[HSE06+D3(BJ)] rhombohedral VSe2 [R3m, #160]: net magnetization = 0.35 μB per atom
[DFT (r2SCAN)] rhombohedral CaHfSb2 [R-3m, #166]: ρ_calc = 6.850 g cm⁻³, average nearest-neighbor distance = 2.986 Å, a-axis length = 4.209 Å, c-axis length = 21.90 Å, average nearest-neighbor distance around Hf (CN = 6) = 2.929 Å
[DFT (r2SCAN)] tetragonal Ni2CuAuSn8 [P4/mmm, #123], 1/1 superlattice: heat of formation = -0.04 eV per atom
[SCAN] Zr4C [Pm-3m]: mean density of states in a window of roughly ±0.4 eV centred on EF = 1.079 states/eV per atom
[PET-OMat-S (machine-learned potential)] rhombohedral Lu2NAs [R-3m, #166]: mean atomic volume = 17.8 Å³/atom
[rev-vdW-DF2] trigonal SnZnSSe [P3m1, #156]: mean atomic volume = 26.0 Å³/atom
[DFT-PBEsol] tetragonal BeHgSiGeAs4 [I-4, #82], 3/3 superlattice: orientationally averaged effective hole mass (harmonic average) = 0.108 m₀
[MACE-MPA-0 (machine-learned potential)] tetragonal ZrPtCuIn [P42/mmc, #131]: bulk elastic modulus = 138 GPa
[LAK] tetragonal Nb2CrRh [P4/mmm, #123]: mean density of states in a window of roughly ±0.4 eV centred on EF = 0.725 states/eV per atom
[hybrid DFT (HSE06)] hexagonal KScO2 [P63/mmc, #194]: strong-absorption edge at α = 10 × 10⁴ cm⁻¹ = 6.172 eV, spectral reflectance at 589 nm = 8.741 %, refractive index at 589 nm = 1.839, imaginary refractive index (589 nm) = 0.000, refractive index at 193 nm = 2.494, imaginary refractive index (193 nm) = 0.347
[hybrid DFT (HSE06)] monoclinic Mg2ZnCdSSe3 [Cm, #8], 1/1 superlattice: average nearest-neighbor distance around Cd (CN = 4) = 2.628 Å, average nearest-neighbor distance around Zn (CN = 4) = 2.466 Å
[PET-MAD-S 1.6 (machine-learned potential)] tetragonal TaTiW2 [P4/mmm, #123], 1/1 superlattice: heat of formation = -0.05 eV per atom
[hybrid DFT (HSE06)] scheelite-type CaMoO4 [I41/a, #88]: conduction-band effective mass = 2.36 m₀
[DFT (r2SCAN)] orthorhombic SnGeO4 [Cmmm, #65], 1/1 superlattice: Voigt–Reuss–Hill shear modulus = 118.9 GPa, VRH-averaged elastic modulus E = 304.3 GPa, Voigt-Reuss-Hill Poisson ratio ν_VRH = 0.280, longitudinal sound speed in the polycrystalline material = 7.679 km/s, polycrystalline transverse sound velocity = 4.246 km/s, Debye temperature from elastic constants = 638.9 K
[DFT (r2SCAN)] tetragonal Ba2MoWO8 [I-4, #82], 1/1 superlattice (remark: doubtful): orientationally averaged effective hole mass (harmonic average) = 3.143 m₀
[DFT-PBEsol] tetragonal ZrPdCuIn [P42/mmc, #131]: heat of formation = -0.50 eV per atom
[PET-OMAD-S (machine-learned potential)] orthorhombic In4AlBP2Bi4 [C222, #21], 1/1 superlattice: heat of formation = 0.17 eV per atom
[DFT-PBEsol] monoclinic CaBi2O4 [C2/m, #12]: mean atomic volume = 17.1 Å³/atom
[hybrid DFT (HSE06)] LaRhBN [P4/nmm] (remark: doubtful: it includes the strain energy of another functional's geometry): heat of formation = -1.28 eV per atom
[DFT (r2SCAN)] MoWAg2CuAl3 [P4mm], 1 + 1 superlattice: ρ_calc = 8.767 g cm⁻³, average nearest-neighbor distance = 2.687 Å, a-axis length = 3.800 Å, c-axis length = 8.394 Å, average nearest-neighbor distance around W (CN = 12) = 2.748 Å, average nearest-neighbor distance around Mo (CN = 12) = 2.820 Å
[hybrid DFT (HSE06)] hexagonal VNiSi [P63/mmc, #194] (remark: doubtful: it includes the strain energy of another functional's geometry): heat of formation = -0.53 eV per atom
[mBJ] rhombohedral CdZnS2 [R3m, #160]: orientationally averaged effective hole mass (harmonic average) = 0.604 m₀
[r²SCAN+D3(BJ)] monoclinic MoTaO4 [P2/m, #10]: heat of formation = -2.30 eV per atom
[DFT-PBEsol] rhombohedral CdGeP2 [R3m, #160]: heat of formation = 0.05 eV per atom; vs measured: CdGeP2 (I-42d): formation enthalpy -97.2 kJ/mol